Calculated properties

scalar-relativistic CCSD(T) predicts that the Si–Pd pair (neutral atoms, isolated) (head-on impact, CM-frame energies, lowest electronic state obtained) (remark: not checked against measurements) has a minimum approach distance at an energy of 1 eV of 1.625 Å, a minimum approach distance at an energy of 3 eV of 1.559 Å, a minimum approach distance at an energy of 10 eV of 1.419 Å, a minimum approach distance at an energy of 30 eV of 1.232 Å, a minimum approach distance at an energy of 100 eV of 0.997 Å and a minimum approach distance at an energy of 1000 eV of 0.531 Å.